Calculated properties

When SrNi2P2 (space group I4/mmm) is calculated with DFT-PBEsol, the density of states within about 0.2 eV of the Fermi energy is 0.626 states/eV per atom.

When Sc3Ni2Zn intermetallic (space group No. 123) is calculated with DFT-PBEsol, the density of states within about 0.2 eV of the Fermi energy is 0.684 states/eV per atom.

When ScMnPd4 intermetallic (space group No. 216) is calculated with rMS-RPBEl, the density of states within about 0.2 eV of the Fermi energy is 0.510 states/eV per atom, the spin polarisation in the vicinity of the Fermi level is -20.78 % and the maximum atom-resolved spin moment is 4.335 Bohr magnetons.

When the copper selenide Cu3Se2 (space group No. 155) is calculated with DFT-PBEsol, the density of states within about 0.2 eV of the Fermi energy is 0.808 states/eV per atom.

When the lutetium bismuth telluride Lu5BiTe4 (space group No. 71) (on the lattice of Lu5BiSe4) is calculated with r²SCAN+SOC (remark: doubtful), the density of states within about 0.2 eV of the Fermi energy is 0.374 states/eV per atom.

When the scandium cobalt arsenide Sc2CoAs (space group No. 38) (+2.4% biaxial strain in the (010) plane) is calculated with DFT-r2SCAN, the density of states within about 0.2 eV of the Fermi energy is 0.440 states/eV per atom, the mean Fermi velocity ⟨v_F⟩ is 2.044 10⁵ m/s, the strain energy E_s is 10.18 meV per atom and the mean biaxial stress (tension positive) is 4.205 GPa.

We ran DFT-PBEsol on Sr3Zn2Sn2 intermetallic (space group No. 71) (+3% biaxial strain in the (001) plane, other dimensions held) and found that its density of states within about 0.2 eV of the Fermi energy is 0.411 states/eV per atom, its strain energy E_s is 13.96 meV per atom and its mean biaxial stress (tension positive) is 2.462 GPa.

When the cesium platinum fluoride CsPtF6 (space group No. 166) (-3% uniaxial strain along [1-100]) is calculated with WC (remark: doubtful: the cells may differ in a second way, such as a distortion that only some of them made, so their differences needn't come from the stated change), the density of states within about 0.2 eV of the Fermi energy is 1.428 states/eV per atom, the strain energy E_s is -2.164 meV per atom and the uniaxial stress (+ tensile, − compressive) is -0.750 GPa.